r²SCAN run on interstitially incorporated O close to where the SiO2 film meets the 4H-SiC(11-20) substrate, distance to interface 1 = 0.8 Å, in a-SiO2, CN(Si) = 2 at q = +1, CN(Si) = 2 at q = -2 (remark: one site in one model; its rebonding leaves an atom further out short of a bond; the defect moves or rebonds away from this site; not converged with the cell's size; its depth differs with its charge; the same calculation in HSE06 missed its lab check) finished: effective correlation energy U_eff at charge state -1 = 1.29 eV
HISS run on near-interfacial oxygen vacancy in the HfSiO4/Si(001) system, amorphous HfSiO4 side, 2.7 Å from Si/HfSiO4 interface 1 at the upper Si(001) face, site with 2 Hf and 1 Si as bonded neighbors (remark: one site in one model; includes a wider rearrangement of the stack; not converged with the cell's size; a lower structure may be missing; the same calculation in HSE06 missed its lab check) finished: effective correlation energy U_eff at charge state +1 = -0.50 eV